The reaction OH(surface) + HCl(g) → Cl(surface) + H2O(g) on SiO2 (amorphous, OH-terminated, rearranged) with Cl substituted for OH at an areal density of 0.7 nm⁻² (1.45 nm² slab cell) was studied in RPBE//r2SCAN+rVV10 (remark: not checked against measurements; one patch of a glass that a learned potential made), where its average ΔE of reaction over the coverage range from zero to the present coverage equals 0.14 eV.
Within r2SCAN, an O atom (bonded to 2 In and 1 Ga; 2.77 Å from the defect) at interstitial H (charge -1; as H on metal; nearest metals Ga at 1.8 Å, In at 1.8 Å, Zn at 2.5 Å, In at 2.8 Å and Ga at 2.8 Å) in a-InGaZnO (In:Ga:Zn = 4:2:3) (remark: not checked against measurements; a learned potential made the glass; usually not the lowest form at this charge; without the cell's charged background, about 0.2 eV higher per unit of positive charge; with the core hole its sign may differ) is found to have an initial-state O 1s core-level shift (CLS) from the mean O binding energy in the defect-free film of 0.02 eV and an initial-state contribution to the O 1s binding energy shift, referenced to the same atom with no defect present of 0.00 eV.
Within r2SCAN, a freestanding 0.75-nm-thick (100)-oriented thin film of ruthenium monoaluminide (space group No. 221) (5-atomic-layer slab, Al termination on both surfaces, 300 K, current ∥ [010], atomic-sphere projection) is found to have a ballistic conductance projected onto layer 1 from the top (Al), normalised to the total of 4.2 %, a ballistic conductance projected onto layer 2 from the top (Ru), normalised to the total of 44.9 % and a ballistic conductance projected onto layer 3 from the top (Al), normalised to the total of 1.9 %.
Within r2SCAN+rVV10, the reaction Si-C + NH3 → Si-NH2 + H-C of one molecule with one Si-C bond in a-SiCN:H (39 at.% H, Si36N22C28H54) (at one 1.89 Å bond picked for a low product, with the attacked Si bonded to 1 H, 1 N and 2 C, and the leaving C to 1 H and 3 Si at angles of 90°, 110° and 146° to the bond, with the molecule beside it, before it reacts) (remark: the glass is a bond-switching model) is found to have an interatomic distance from the attacked Si center to the leaving-group C of 1.89 angstrom, a Si(attacked)–N(molecule) distance of 5.15 angstrom, an interatomic distance between the reacting molecule's N and the migrating H of 1.02 angstrom and a distance of the transferred hydrogen atom from the leaving carbon atom of 5.41 angstrom.
Within ωB97M-V with measured sublimation enthalpies and rev-vdW-DF2's formation energy of the solid, RhSi(s) formation via RhH(PF3)4(g) + 1/3 Si3H8(g) → RhSi(s) + 4 PF3(g) + 11/6 H2(g) (remark: this method missed its lab check) is found to have a heat of reaction at 298 K (ΔH) of -0.37 eV.
Within r2SCAN-D4//ωB97X-D3(BJ), the gas-phase ion-pair formation e⁻ + CoCl2(NHMe2) → CoCl(NHMe2)⁺ + Cl⁻ + e⁻ (remark: not checked against measurements) is found to have a thermodynamic threshold energy at 0 K of 7.37 eV.
nitrogen substituting for oxygen in amorphous indium gallium zinc oxide (In:Ga:Zn = 2:3:1) (host O site with Ga/Zn/In/In neighbours originally at 1.86/2.05/2.10/2.30 Å) was studied in r2SCAN (remark: a learned potential made the glass; not checked against measurements, and a related check on crystals missed; one site in one model), where its (+1/-1) thermodynamic transition level above the valence band edge equals 0.74 eV.
The reaction [C2H5O]* + HfCp2Me2 → Me* + [C2H5O]Hf(C5H5)2Me (HfCp2Me2 = bis(cyclopentadienyl)dimethylhafnium) at a full inhibitor layer of ethanol (bound by EtOH → C2H5O* + ½ H2; 6.7 per nm²) on W (110), bare (in-plane cell area 1.48 nm²) was studied in rev-vdW-DF2//r2SCAN+rVV10 (remark: not checked against measurements), where its reaction energy with the products still adsorbed, referenced to the separated reactants equals 0.00 eV.
a vacancy on an inner site of N in free-standing monolayer MoSi2N4 was studied in r2SCAN+rVV10 (remark: not checked against measurements), where its neutral-state formation energy with gaseous N2 as the reference phase equals 4.46 eV.
Within a collision-limit estimate on PBE0-D3(BJ), the gas-phase reaction Si(iPr)(OMe)3 → Si(OMe)3 + iPr (remark: not checked against measurements) is found to have an upper bound on log10(k∞/s⁻¹) at 200 °C of -18.7, an upper bound on log10(k∞/s⁻¹) at 300 °C of -11.9 and an upper bound on log10(k∞/s⁻¹) at 400 °C of -7.2.
Within ωB97M-V//ωB97X-D3(BJ), gaseous CoCl2(NHMe2) (name: dichloro(dimethylamine)cobalt) is found to have a cation energy change on optimisation from the neutral molecule's geometry of -0.31 eV and a change in anion energy upon optimization from the neutral structure to loosely bound fragments of -0.22 eV.
Within rev-vdW-DF2, MoO2 adsorbed on Mo(110) precovered with 10.7 O per nm² (1.12 nm² cell) (remark: this method missed its lab check on clean surfaces; the layer rearranges into a higher form than its reference, and a lower one may exist; an adsorbed state may be short-lived; the layer has a lower arrangement that the search missed) is found to have a change in adsorption energy relative to the clean surface (positive = weaker binding) of 2.13 eV.
Within r2SCAN+rVV10//rev-vdW-DF2, CNH2* dissociation to CNH* + H* at the (10-15) surface of ruthenium (remark: not checked against measurements) is found to have a reaction energy with each species adsorbed separately of -0.77 eV.
The reaction Si-N + HCl → Si-Cl + H-N of one molecule with one Si-N bond in Si3N4 in the amorphous state (on average for 3 bonds taken as representative) was studied in rev-vdW-DF2 on r2SCAN+rVV10 geometries (remark: the same calculation in r2SCAN+rVV10 missed its lab check on reaction energies; a learned potential made the glass; many such bonds gave no path; at some sites the attacked bond doesn't fully break), where its ΔrE relative to the infinitely separated molecule and glass, negative if exoergic equals 2.17 eV.
Within r2SCAN+rVV10, the band of the umbrella of GeH3 bonded to Ge (one mode per cell) at the reacting site before the step GeH3* → GeH* + H2(g) (at two bonded surface atoms (Ge-GeH3 and Ge-H)) on H/Si(110) (H-capped everywhere but the reacting site) (1.3 nm² per periodic cell) is found to have a harm. freq. of 778 cm-1 and a harmonic frequency with H replaced by D of 558 cm-1.
the gas-phase dissociative electron attachment e⁻ + MgCl(OEt) → MgCl + OEt⁻ was studied in B2GP-PLYP-D3(BJ)//ωB97X-D3(BJ) (remark: not checked against measurements), where its thermodynamic threshold energy at 0 K equals 2.42 eV.
Within r2SCAN+rVV10, NH3 on GaN(0001) where each top Ga atom carries either OH (three in four) or H2O (one in four) (coverage 0.95 per nm², reacted: NH4 (with H from the surface, unbound)) (remark: not checked against measurements; the slab has an unscreened polarization field; the surface is metastable, as it has a lower form; other products may be lower) is found to have a ΔE_ads, reactive, from the gas phase (exothermic < 0) of -0.98 eV.
V_O filled by one H in amorphous InGaZnO4 (cooling rate = 3 K/ps) was studied in DD-PBE0 (remark: a learned potential made the glass; not checked against measurements), where its spread (1σ) over sites in the reaction energy per H of H2 gas filling the vacancy, with charge 0 empty and +1 filled and the Fermi energy at the CBM equals 0.39 eV and its spread (1σ) over sites in the reaction energy per H of H2 gas filling the vacancy, with charge +2 empty and +1 filled and the Fermi energy at the CBM equals 0.63 eV.
Within LAK, CaAuCd (space group No. 62) (structure optimized with r2SCAN, axes chosen so that c > a > b) is found to have an average Fermi velocity of 7.01 ×10⁵ m/s.
one H substituting for O in amorphous In-Ga-Zn oxide (In:Ga:Zn = 1:1:2) (average over sites, Fermi energy at the conduction band bottom, with respect to ½O2 and ½H2) was studied in HISS (remark: a learned potential made the glass; not checked against measurements; some of its traps are shallow in r2SCAN, and may ionise in a larger cell), where its charged-state formation energy (q = -1) equals 4.40 eV.
Interstitial cobalt in baddeleyite-type hafnium dioxide (charge +3, spin 1, about Ci symmetry, nucleus: O with 4 Hf at 2.15 to 2.27 Å, 2.58 Å from the atom with the most spin, mean of 2 alike) was studied in HSE06 (remark: the sign means little, as η is near 1), where its CQ(¹⁷O) equals 1.55 MHz and its quadrupolar asymmetry parameter ηQ equals 0.98.
Within PBEsol, randomly placed interstitial C atoms in Cu (space group Fm-3m) (5.8 per 100 lattice sites) is found to have a Fermi-level DOS per atom of 0.32 states/(eV atom).
Ti-O bond breaking by HCl(aq) in TiO2 modeled as a Ti(OH)3-OTi(OH)3 cluster (reactants plus 3 explicit H2O, preformed etchant complex conc. 1 M, incoming group attaches to the metal first) was studied in PBE0-D3(BJ)/SMD//B3LYP-D4 (remark: this method missed its lab check; includes the metal's uptake of water; the metal may hold too few waters; forms with a further bridge, which can be much lower, were left out), where its Gibbs free energy change from the separated reactants to the product complex at 25 °C equals 17.3 kJ/mol.
Within ωB97X-D3(BJ), the post-reaction complex of the ligand exchange AlCl3 + Zn(C2H5)2 → Al(C2H5)Cl2 + Zn(C2H5)Cl in the gas phase (singlet state) is found to have a S − ΣS(free reactants) at 298 K, 1 bar of -157.2 J/(mol K), an internuclear distance R(Cl–Zn) of the additional bond between the two reactant fragments of 2.35 angstrom, a Mayer bond order of the additional Cl–Zn bond between the two reactants of 0.53 and a sum of Hirshfeld charges on the atoms of the first reactant of -0.12 e.